Simulation summary

Calculations on Mg$_4$GeSe$_5$ (I4/m) with DFT (LDA) yield a formation energy of -1.1 eV/atom.
With MS2, we obtain for BiAg$_2$KCl$_6$ (R-3) a theoretical direct band gap of 3.337 eV.
With DFT-PBEsol, we obtain for Cr5Ta (P6/mmm) a DOS within ~0.2 eV of E$_F$ of 0.858 states/eV per atom, a Voigt–Reuss–Hill shear modulus of 63.83 GPa, an aggregate Young's modulus Y (VRH) of 176.3 GPa, a Voigt-Reuss-Hill Poisson ratio ν$_{VRH}$ of 0.381, an isotropic aggregate V$_P$ of 5.909 km/s and a polycrystalline transverse sound velocity of 2.594 km/s.
With DFT (LDA), we obtain for GaCo$_2$Y$_3$ (P4/mmm) (ε$_{biax}$ = -2.25% in the (001) plane, all other strains zero) a DOS within ~0.2 eV of E$_F$ of 0.668 states/eV per atom, a DOS spin polarization near E$_F$ of 2.84 % and a largest single-site spin moment (m$_{max}$) of 0.480 μB.
Calculations on ordered In$_{0.4}$Al$_{0.6}$As$_{0.6}$P$_{0.4}$ (R3m) (-1% biaxial strain parallel to (0001)) with SevenNet-l3i5 (machine-learned potential) yield a strain energy of 1.993 meV atom⁻¹ and an average in-plane normal stress (+ tensile, − compressive) of -1.297 GPa.
With rVV10, we obtain for Co$_6$Ti$_4$ScLu (I4/mmm) (under an applied pressure of 7.5 GPa) a net magnetic moment μ of 0.3 Bohr magnetons per atom.
With r²SCAN+D3(BJ), we obtain for Sn$_2$HfS$_5$Se (Cm) an atomic volume of 24 A^3/atom.
With DFT-PBEsol, we obtain for K$_4$OCl$_2$ (I4/mmm) a bulk elastic modulus of 19 GPa.